Computed values

Task: estimate the HSE06 on r²SCAN geometries result for an O atom (neighbours Zn at 1.90 Å (which has 3 O), In at 2.19 Å (5 O), Zn at 2.22 Å (5 O), In at 2.25 Å (6 O); 3.28 Å from the defect) at an O vacancy (charge +1; the missing O was bonded to 2 In, 1 Ga and 1 Zn; nearest metals Zn at 1.8 Å, In at 2.0 Å, Ga at 2.1 Å, In at 3.1 Å and Ga at 3.6 Å) in amorphous phase of InGaZnO4 (3 K/ps quench) (remark: not checked against measurements; a learned potential made the glass; it may ionize in a larger cell; this form is never the stable one in HSE06).
Answer: isotropic ¹⁷O hyperfine constant a_iso -37.9 MHz, principal ¹⁷O hyperfine coupling constant of smallest magnitude -30.5 MHz, ¹⁷O hyperfine coupling Ayy (intermediate-magnitude principal value) -31.0 MHz and oxygen-17 principal hyperfine parameter A of largest magnitude -52.2 MHz

Task: estimate the HSE06 on r²SCAN geometries result for an O atom (neighbours Ga at 1.84 Å (which has 4 O), Ga at 1.86 Å (3 O), Zn at 1.95 Å (4 O); 3.28 Å from the defect) at an O vacancy (charge +1; the missing O was bonded to 2 Ga and 1 Zn; nearest metals Ga at 1.9 Å, Zn at 2.0 Å, Ga at 2.2 Å, Ga at 3.2 Å and Ga at 3.5 Å) in amorphous Ga-Zn-O with Ga:Zn = 2:1 (remark: not checked against measurements; a learned potential made the glass; this form is never the stable one in HSE06).
Answer: isotropic ¹⁷O hyperfine constant a_iso -45.6 MHz, principal ¹⁷O hyperfine coupling constant of smallest magnitude -36.7 MHz, ¹⁷O hyperfine coupling Ayy (intermediate-magnitude principal value) -37.1 MHz and oxygen-17 principal hyperfine parameter A of largest magnitude -63.1 MHz